Calculated properties

BAs (space group F-43m), in tension along [110], other stresses relaxed by RPBE => true stress σ at a tensile strain of 30% 28.5 GPa
rhombohedral aluminium oxide (space group R-3c), corundum structure, uniaxial tension along [10-10], all other stress components relaxed by RPBE => true stress σ at a tensile strain of 1% 3.54 GPa, true stress σ at a tensile strain of 2.5% 8.49 GPa, true stress σ at a tensile strain of 5% 15.5 GPa, true stress σ at a tensile strain of 7.5% 20.5 GPa, true stress σ at a tensile strain of 8.8% 21.9 GPa, true stress σ at a tensile strain of 10% 22.4 GPa
cubic calcium difluoride (space group Fm-3m), fluorite lattice, pulled along [100], free to deform laterally and in shear by RPBE (remark: past the first instability in r2SCAN) => true stress σ at a tensile strain of 27.5% 26.3 GPa, true stress σ at a tensile strain of 30% 27.6 GPa, true stress σ at a tensile strain of 32.5% 28.7 GPa, true stress σ at a tensile strain of 35% 29.7 GPa, true stress σ at a tensile strain of 37.5% 30.5 GPa, true stress σ at a tensile strain of 40% 31.1 GPa
cubic ruthenium monosilicide (space group Pm-3m), under uniaxial tension along [111], all other stress components relaxed by RPBE (remark: past the first instability in r2SCAN) => true stress σ at a tensile strain of 40% 18.3 GPa, true stress σ at a tensile strain of 42.5% 18.1 GPa, true stress σ at a tensile strain of 45% 17.7 GPa
cubic indium(III) arsenide (space group F-43m), under uniaxial tension along [100], all other stress components relaxed by PBEsol => true stress σ at a tensile strain of 1% 0.47 GPa, true stress σ at a tensile strain of 2.5% 1.24 GPa, true stress σ at a tensile strain of 5% 2.59 GPa, true stress σ at a tensile strain of 7.5% 4.04 GPa, true stress σ at a tensile strain of 10% 5.51 GPa, true stress σ at a tensile strain of 12.5% 7.00 GPa
rhombohedral lithium metatantalate (space group R3c), LiNbO3-type phase, uniaxially strained normal to (0001), no Poisson relaxation by PBEsol => true stress σ at a tensile strain of 1.2% 3.22 GPa, true stress σ at a tensile strain of 3% 7.78 GPa, true stress σ at a tensile strain of 6% 14.5 GPa, true stress σ at a tensile strain of 9% 20.2 GPa
cubic tantalum mononitride (space group Fm-3m), under uniaxial tension along [111], all other stress components relaxed by r²SCAN (remark: in r2SCAN the structure is unstable, or nearly so, even before it's strained) => true stress σ at a tensile strain of 30% 70.6 GPa, true stress σ at a tensile strain of 32.5% 77.9 GPa, true stress σ at a tensile strain of 35% 84.7 GPa, true stress σ at a tensile strain of 37.5% 90.7 GPa, true stress σ at a tensile strain of 40% 95.7 GPa, true stress σ at a tensile strain of 42.5% 99.6 GPa
cubic gallium(III) arsenide (space group F-43m), under uniaxial tension along [110], all other stress components relaxed by r²SCAN => true stress σ at a tensile strain of 30% 13.6 GPa, true stress σ at a tensile strain of 32.5% 13.3 GPa
trigonal silicon dioxide (space group P3121), low-quartz structure, tension ∥ [10-1-1], all other σij = 0 by RPBE (remark: the indices depend on the axes' setting, which may be turned 180° about c from the usual one) => true stress σ at a tensile strain of 1% 1.06 GPa, true stress σ at a tensile strain of 1.75% 1.71 GPa
aluminium nitride (space group P63mc), ordered alloy with P substituting for 1 of 8 N atoms, wurtzite phase, neutral Al8N7P cell with P3m1 symmetry, under uniaxial tensile stress in the [0001] direction by r²SCAN => true stress σ at a tensile strain of 1% 3.04 GPa, true stress σ at a tensile strain of 2.5% 7.66 GPa, true stress σ at a tensile strain of 5% 15.2 GPa, true stress σ at a tensile strain of 7.5% 22.2 GPa, true stress σ at a tensile strain of 10% 27.8 GPa, true stress σ at a tensile strain of 11.2% 29.8 GPa
NiSi (space group Pnma), MnP-type structure, axes b < a < c, in uniaxial strain normal to (100), lateral lattice held by PBEsol (remark: not well converged with the k-mesh, so an early peak may not be real) => true stress σ at a tensile strain of 1.2% 3.53 GPa, true stress σ at a tensile strain of 3% 8.07 GPa, true stress σ at a tensile strain of 6% 14.1 GPa, true stress σ at a tensile strain of 9% 19.5 GPa, true stress σ at a tensile strain of 12% 23.3 GPa, true stress σ at a tensile strain of 15% 26.4 GPa
cubic gold (space group Fm-3m), under uniaxial tension along [100], all other stress components relaxed by RPBE (remark: past the first instability in r2SCAN) => true stress σ at a tensile strain of 25% 9.83 GPa, true stress σ at a tensile strain of 27.5% 10.0 GPa, true stress σ at a tensile strain of 30% 10.1 GPa, true stress σ at a tensile strain of 32.5% 9.89 GPa, true stress σ at a tensile strain of 35% 9.54 GPa
cubic cobalt disilicide (space group Fm-3m), fluorite-type structure, in uniaxial strain normal to (111), lateral lattice held by RPBE => true stress σ at a tensile strain of 18% 24.8 GPa, true stress σ at a tensile strain of 21% 27.6 GPa, true stress σ at a tensile strain of 24% 29.8 GPa
cubic wolfram (space group Im-3m), stretched along [111] with all other stress components relaxed to a constant 4 GPa hydrostatic pressure, stress and strain in excess of their hydrostatic values by r²SCAN => true stress σ at a tensile strain of 1% 4.08 GPa, true stress σ at a tensile strain of 2.5% 9.39 GPa, true stress σ at a tensile strain of 5% 16.6 GPa, true stress σ at a tensile strain of 7.5% 22.9 GPa, true stress σ at a tensile strain of 10% 27.1 GPa, true stress σ at a tensile strain of 12.5% 31.4 GPa
cubic ruthenium monoaluminide (space group Pm-3m), under uniaxial strain perpendicular to (100), in-plane lattice parameters fixed by RPBE (remark: the structure may change to another form before the highest stress; past the first instability in r2SCAN) => true stress σ at a tensile strain of 60% 34.3 GPa, true stress σ at a tensile strain of 63% 33.7 GPa
hexagonal trisilicon tetranitride (space group P63/m), β-Si3N4 type, strained along the (0001) normal, no transverse cell relaxation by RPBE => true stress σ at a tensile strain of 1.2% 5.92 GPa, true stress σ at a tensile strain of 3% 13.9 GPa, true stress σ at a tensile strain of 6% 25.5 GPa, true stress σ at a tensile strain of 9% 34.7 GPa, true stress σ at a tensile strain of 12% 41.8 GPa, true stress σ at a tensile strain of 15% 47.0 GPa